{"formula": "wurtzite AlN", "sg": "P63mc", "case": "C on N's site next to C on N's site, charge +3, spin 1/2, about Cs symmetry", "xc": "PBEsol on HSE06 geometries", "total net spin on aluminum atoms [electrons]": 0.27, "total net spin on carbon atoms [electrons]": 0.58, "total net spin on nitrogen atoms [electrons]": 0.15}
{"formula": "α-aluminum oxide", "case": "Zn_Al-Ca_Al associate, charge state -1, total spin 1/2, approximate point group C1", "xc": "r2SCAN on HSE06 geometries", "total net spin on aluminum atoms [electrons]": -0.01, "total net spin on calcium atoms [electrons]": 0.01, "total net spin on oxygen atoms [electrons]": 0.97, "total net spin on zinc atoms [electrons]": 0.03}